Calculated properties

With r2SCAN+D4, we obtain for TlGa$_3$O$_4$Cl$_4$ (Fmm2, orthorhombic) a calculated band gap of 2.84 eV.